Computed values

HfO2:La,H (P21/c monoclinic) with 3.12% cation-site La and 1.56% anion-site H, zero stress, one Hf31LaO63H special quasirandom structure (SQS) by r2SCAN+rVV10 -> monoclinic angle 99.0 degrees, volume per cation site 34.54 Å³
anion-site S-doped P21/c monoclinic Hf0.5Zr0.5O2 at 1.56% of anion sites, zero stress, one Hf16Zr16O63S special quasirandom structure (SQS) by r2SCAN+rVV10 -> monoclinic angle 98.9 degrees, volume per cation site 34.71 Å³